Calculated properties

| crystal | space group | system | measured | functional | remark | result |
|---|---|---|---|---|---|---|
| CaIn2As2 | P63/mmc | neutral In-on-Ca antisite, 30-atom cell, from the pure elements | - | RPBE | doubtful: it includes the strain energy of another functional's geometry | E_form 2.61 eV |
| (0001)-oriented rhombohedral W4Mo surface | R-3m | d_slab = 9.1 Å | - | AM05 | - | work function 3.74 eV |
| trigonal GaAl2Sb3 | P3m1 | neutral antisite gallium on the antimony sublattice (Ga_{Sb}) (next to 1 Al and 3 Ga), 24-atom supercell | - | DFT (LDA) | - | calculated occupied-unoccupied gap 0.000 eV |
| (10-10)-oriented hexagonal ZrRu2 surface | P63/mmc | d_slab = 13.3 Å | - | DFT-PBE | - | density of states N(E) averaged over approximately E_F ± 0.2 eV 1.300 states/eV per atom |
| monoclinic In3Ga2AlN6 | Cm | - | - | PET-OMAD-S (machine-learned potential) | - | mean atomic volume 13.1 Å3/atom |
| AlSb | - | (110)-oriented film, thickness: approx. 8 Å | - | PBEsol+D3(BJ) | - | calculated energy band gap 0.00 eV |
| Heusler VFe2Sn | - | - | - | WC | not the ground state | density of states N(E) averaged over approximately E_F ± 0.4 eV 1.005 states/eV per atom; spin polarisation of the electronic states near the Fermi level 45.22 %; largest local spin magnetic moment μ_spin 0.571 Bohr magnetons |
| Ga2S2Te | I41md | Hg substituting for Ga, 1 in 12 | - | PBE+D3 | - | net spin magnetic moment per cell 0.998 Bohr magnetons; largest local spin magnetic moment μ_spin 0.201 Bohr magnetons |
| monoclinic Sb4S3Te3 | Cm | - | - | PBE+D3(BJ) | - | cell length a 19.43 Å; unit-cell parameter b 4.081 Å; lattice constant c 7.043 Å; mass density 5.793 g/cm^3; mean NN distance 2.778 Å; β (conventional cell) 97.30 deg |
| orthorhombic VW3 | Cmmm | - | - | r²SCAN+SOC | - | density of states N(E) averaged over approximately E_F ± 0.2 eV 0.446 states/eV per atom; average band velocity magnitude at E_F 5.737 10⁵ m/s |
| (010)-oriented monoclinic In2Ga2PAs3 surface | Cm | d_slab = 4.1 Å | - | DFT-PBEsol | - | γ_surf 0.47 J/m² |
| (001)-oriented cubic ThSb surface | Fm-3m | d_slab = 15.7 Å | - | MACE-MPA-0 (machine-learned potential) | - | γ_surf 0.67 J/m² |
| C54 TiSi2 | Fddd | (010) surface, 6.2 Å film | TiSi2 (Fddd): work function 3.95 eV | DFT (LDA) | - | work function 4.92 eV |
| cubic Mg3ZnO4 | Pm-3m | substitutional silver impurity at the zinc site (Ag_{Zn}), substitution level 1/4 | - | DFT-PBEsol | doubtful | net spin magnetic moment per cell 0.407 Bohr magnetons; largest local spin magnetic moment μ_spin 0.134 Bohr magnetons |
| (10-11)-oriented rhombohedral Fe4Co surface | R-3m | d_slab = 6.2 Å | - | DFT-PBEsol | doubtful | γ_surf 3.73 J/m² |
| GeTeSe | - | sheet | - | DFT-PBE | - | work function 5.15 eV |
| (010)-oriented orthorhombic HfTiSi2 surface | Pmn21 | d_slab = 6.6 Å | - | DFT-PBE | doubtful: it includes the strain energy of another functional's geometry | γ_surf 2.56 J/m² |
| ferroelectric LiTaO3 | R3c | substitutional magnesium impurity at the lithium site (Mg_{Li}), substitution level 1/8 | - | DFT-r2SCAN | - | cell length a 5.157 Å; lattice constant c 13.86 Å; mean dopant-site bond length (CN = 6) 2.105 Å; relative variation of the volume per atom 1.079 % |
| RhIr3O8 | Cmmm | neutral Ir vacancy (site 2 of 2), 24-atom cell, from the pure elements | - | PET-OMat-S (machine-learned potential) | - | E_form 3.21 eV |
| Si2CGe | R3m | (11-20) surface, 7.1 Å film | - | DFT-PBE | - | density of states N(E) averaged over approximately E_F ± 0.2 eV 0.198 states/eV per atom |
| trigonal SnGeSi4 | P3m1 | - | - | HSE06@PBE | - | calculated energy band gap 0.73 eV |
| orthorhombic Hf3CN2 | Immm | - | - | MACE-MPA-0 (machine-learned potential) | - | bulk elastic modulus 294 GPa |
| cubic Au4PbBi | F-43m | neutral lead self-interstitial (Pb_{i}), relative to the pure elements, supercell of 24 atoms | - | MACE-MPA-0 (machine-learned potential) | - | E_form 1.94 eV |
| tetragonal W3MoO12 | P4 | neutral tungsten vacancy (V_{W}) (site 2 of 3), 32-atom supercell | - | DFT-PBE | - | average displacement of first-nearest-neighbor atoms away from the defect site 0.053 Å; largest host-atom relaxation distance 0.233 Å |
| TiMo | Cmmm | (010) surface, 4.6 Å film | - | DFT-PBEsol | doubtful: it includes the strain energy of another functional's geometry | γ_surf 2.49 J/m² |
| hexagonal ZrNiAl | P-62m | - | - | PW91 | - | density of states N(E) averaged over approximately E_F ± 0.4 eV 0.568 states/eV per atom |
| orthorhombic Sn2GeSi | Pmm2 | - | - | DFT-PBEsol | - | bulk elastic modulus 56 GPa |
| rhombohedral MoS2 | - | 2D form, 1L nanosheet | - | PBE+D3(BJ) | - | harmonic mean of the directional hole effective masses 0.579 m0 |
| cubic In | Im-3m | - | - | DFT-PBEsol | - | density of states N(E) averaged over approximately E_F ± 0.2 eV 0.468 states/eV per atom; average band velocity magnitude at E_F 14.75 10⁵ m/s |
| orthorhombic ScAlTa2O8 | Imm2 | substitutional nitrogen impurity at the oxygen site (N_{O}) (site 1 of 4), substitution level 1/24 | - | RPBE | doubtful: it includes the strain energy of another functional's geometry | substitutional energy 4.88 eV |
| Ge4Te3S | - | 2D form | - | DFT-PBEsol | - | E_vac − E_CBM 3.52 eV |
| cubic Na3AgLi4S4 | P-43m | - | - | SCAN | - | calculated energy band gap 2.75 eV |